[r2SCAN+rVV10] GaCd2CuTe4 (I-4, #82): crystallographic density Dx = 5.90 g/cc, energy relative to competing phases = 12 meV/atom, atomisation energy per atom = 2.87 eV per atom
[DFT-r2SCAN] AlNbPd2 (Fm-3m, #225): crystallographic density Dx = 8.81 g/cc, energy relative to competing phases = 147 meV/atom, atomisation energy per atom = 5.04 eV per atom, density of states at the Fermi level = 0.55 per eV per atom
[DFT-r2SCAN] GaAcO3 (Pm-3m, #221): crystallographic density Dx = 9.31 g/cc, energy relative to competing phases = -42 meV/atom, atomisation energy per atom = 5.91 eV per atom
[G₀W₀@r2SCAN (with r2SCAN's spin-orbit coupling added)] Ga4SnSb2Se (I-42m): calculated smallest direct gap from G0W0 with spin-orbit coupling = 0.49 eV, calculated offset of the smallest direct gap above the band gap in G0W0 with SOC = 0.00 eV
[DFT-r2SCAN] Sc5S7 (1 0 1) surface (C2/m, #12): specific surface energy = 0.6 J m⁻²
[r2SCAN+rVV10] SbSiTe3 (R-3, #148): shear elastic modulus = 14 GPa, modulus of elasticity in tension = 35 GPa
[DFT-PBEsol] Bi2GaIn (1 0 2) surface (P-4m2, #115): specific surface energy = 0.4 J m⁻²
[DFT-r2SCAN] Nd2CoC (Immm): crystallographic density Dx = 6.50 g/cc, energy relative to competing phases = -24 meV/atom, density of states at the Fermi level = 0.57 per eV per atom
[Boltzmann equation in r2SCAN] MgBeSi2P4 (I-4): relative coherence contribution to the lattice thermal conductivity at 300 K (BTE, r2SCAN) = 0.25 %, ratio of maximum to minimum directional lattice thermal conductivity at 300 K from the Boltzmann transport equation with the r2SCAN functional = 1.04, smallest principal value of the lattice thermal conductivity tensor at 300 K from the Boltzmann transport equation with r²SCAN = 35.92 W/(m K), average phonon linewidth-to-frequency ratio at 300 K from the Boltzmann transport equation with r2SCAN = 0.41 %, direction-averaged lattice contribution to the thermal conductivity at 300 K from Boltzmann transport theory at the r2SCAN level = 36.36 W/(m K)
[DFT-r2SCAN] RhCaP (P2_13, #198): rms Fermi velocity = 4.71 10⁵ m/s, Drude plasma frequency for E ∥ a = 2.48 eV, unscreened plasma frequency along b = 2.48 eV, unscreened plasma frequency along c = 2.48 eV
[DFT-r2SCAN] ScAsS (Pnma), (211) surface: specific surface energy = 0.6 J m⁻²
[DFT-r2SCAN] TiHf7O16 (P1, #1): bulk modulus = 159 GPa